First-principles data

compound & space group & case & method & remark & result \\
\hline
CoAu$_{2}$Ni$_{2}$ & I4mm, no. 107 & - & PET-OMat-S (machine-learned potential) & without LO-TO splitting & highest Γ-point phonon frequency 245 cm⁻¹ \\
Rb$_{4}$RuO$_{4}$ & C2/m, no. 12 & - & mBEEF & - & max. atomic spin moment m$_{s}$ 1.346 Bohr magnetons \\
TiRuNi2Ge2 & P4mm & - & HSE06 & - & average volume per atom 13.3 Å³ per atom \\
AgAu$_{2}$Pb & Cmc2$_{1}$, no. 36 & -2.25% biaxial strain in the (100) plane & MACE-MPA-0 (machine-learned potential) & - & strain-induced change in total energy 2.206 meV/atom; mean in-plane stress σ$_{∥}$ (positive = tensile) -0.635 GPa \\